First-principles data

formula & space group & case & method & remark & work function Φ [eV] \\
\hline
LuCd & - & (110) thin film, about 13 Å thick, with Pd for the outermost Cd & r2SCAN & doubtful & 3.46 \\
LaScC(010) surface & Pmmn, #59 & 4.6 Å film & vdW-DF3-opt1 & - & 2.67 \\
ScIBr & P21/m, #11 & ultrathin sheet, 1 layer & r2SCAN & - & 3.28 \\
Ta2MoSi2(100) surface & P4/mbm, #127 & 13.1 Å film & r2SCAN & - & 4.54 \\
YbNiAl(10-10) surface & P-62m, #189 & 17.1 Å film & PBEsol & - & 2.95 \\
Hf2NbC3(001) surface & I4/mmm, #139 & 6.8 Å film & MVS & doubtful & 3.43 \\
CeTiGe & I4/mmm & (100) surface, 4.0 Å film & PBEsol+SOC & - & 3.11 \\
VPtGa(110) surface & I4mm, #107 & 5.9 Å film & HSE06 & - & 4.34 \\
chromium monogermanide & - & (10-10) thin film, about 12 Å thick, with Ga for the outermost Ge & PBEsol & - & 4.63 \\
SrCo2Ga5(100) surface & Immm, #71 & 9.9 Å film & HSE12 & - & 3.96 \\
Ti7Co6(10-11) surface & R-3m, #166 & 12.5 Å film & r2SCAN & - & 3.78 \\
NbPd2(100) surface & I4/mmm, #139 & 6.7 Å film & r2SCAN & - & 4.36 \\
LaSc5Zn4 & - & (101) thin film, about 10 Å thick (on the ordered crystal's own axes) & HSE06 & - & 3.52 \\
Hf2CrRh(110) surface & P4/mmm, #123 & 4.5 Å film & HISS & - & 4.00 \\
NpTe & Fm-3m & (110) surface, 4.3 Å film & r2SCAN & - & 3.35 \\
La2RuZn4(100) surface & P4/nmm, #129 & 7.1 Å film & r2SCAN & - & 3.69 \\
TaPt2S3Se3 & Cm, #8 & ultrathin sheet, 1 layer & r2SCAN & doubtful & 4.72 \\
ZrTiSe2Te2 & - & ultrathin sheet & r2SCAN & - & 5.12 \\
Bi3AsSe2(010) surface & C2/c, #15 & 13.8 Å film & HSE06 & - & 3.41 \\
PuSb & Fm-3m & (001) surface, 9.2 Å film & r2SCAN & - & 3.95 \\
NbMo2Al8 & - & (100) thin film, about 14 Å thick (on the ordered crystal's own axes), with Ti for the outermost Al & r2SCAN & - & 3.71 \\
TiTaIr2(110) surface & P4/mmm, #123 & 10.2 Å film & HSE06 & - & 4.57 \\
TaV4Ga3(010) surface & Immm, #71 & 10.3 Å film & r2SCAN+SOC & - & 4.96 \\
Ba3Ti2O6(101) surface & I4/mmm, #139 & 7.8 Å film & PBEsol & - & 1.76 \\